First-principles data

Crystal; System; Method; Remark; ¹⁷O quadrupole coupling C_Q (eQV_zz/h) [MHz]; Quadrupolar asymmetry parameter ηQ
glassy InGaZnO4; "O atom (bonded to 2 In and 2 Zn; 3.68 Å from the defect) at an O vacancy holding one H (charge +1; as H on metal; the missing O was bonded to 3 In and 1 Zn; nearest metals Zn at 1.8 Å, In at 2.2 Å, In at 2.3 Å, In at 2.5 Å and Zn at 3.0 Å)"; DFT-r2SCAN; "such values missed their lab check; a learned potential made the glass"; -2.98; 0.76